Computed values

[r2SCAN+U] BaVF₅ (barium vanadium fluoride) (C2/c): largest spin moment within a sphere = 1.51 μB, mean spin splitting in the top 1 eV of filled states = 0.002 eV, mean spin splitting in the bottom 1 eV of empty states = 0.022 eV, best other order less best altermagnet = 0.0 meV per magnetic atom
[r²SCAN] intermetallic Ag₄Au₃In₂ (C2/m): elastic constant (C46) = 7.0 GPa